Simulation summary

Mg-doped Σ3 (111)[1-10] symmetric tilt grain boundary of fcc Ir, 1 solute atom per 0.77 nm² by r2SCAN (remark: not checked against measurements) -> surface binding energy of the solute relative to a substitutional site in bulk Ir, negative for binding, at the most stable site on either fracture surface -0.71 eV